DFT results

MeOH adsorbed on bare Mo(110), coverage 0.89 per nm², intact
functional: r2SCAN+rVV10
remark: at best metastable, as a reacted form is lower in r2SCAN+rVV10
net Bader charge of the adsorbate: -0.02 e
adsorbate-induced work-function shift, Δφ: -0.74 eV

BCl3 on mixed F/NH-terminated β-Si3N4(0001), 6.0 F and 6.0 NH per nm², molecularly adsorbed at 0.67 per nm²
functional: r2SCAN+rVV10
net Bader charge of the adsorbate: 0.03 e
adsorption-induced change in vacuum level, ΔE_vac: -0.05 eV

Ru(PF2)2(PF3)* on Ru(0001)
functional: rev-vdW-DF2
remark: a ligand is bound by another atom than usual
net Bader charge of the adsorbate: -0.30 e
work function change upon adsorption at one adsorbate per 1.59 nm²: 0.21 eV
maximum harmonic vibrational wavenumber of the adsorbate: 808 cm-1

atomic H adsorbed on Ir(111) precovered with 7.8 CO per nm², 1.03 nm² cell
functional: rev-vdW-DF2
net Bader charge of the adsorbate: -0.08 e
ΔWF on adsorption: 0.00 eV
maximum harmonic vibrational wavenumber of the adsorbate: 2103 cm-1